Simulation summary

Crystal & System & Theory & Remark & Oxygen-17 quadrupolar coupling C_Q [MHz] \\
\hline
non-crystalline InGaZnO$_4$ formed by cooling at 3 kelvin per picosecond & O atom (bonded to 2 Ga and 1 Zn; 3.75 Å from the defect) at interstitial H (charge -1; as a hydroxyl; nearest metals Ga at 2.3 Å, Ga at 2.5 Å, In at 2.7 Å, In at 2.9 Å and Ga at 2.9 Å) & HSE06 on r2SCAN geometries & such values missed their lab check; a learned potential made the glass; it may ionize in a larger cell; metals trap two of the electrons, and in HSE06 such forms are almost never as stable as charge +1; includes a lasting rearrangement of the glass & 4.92 \\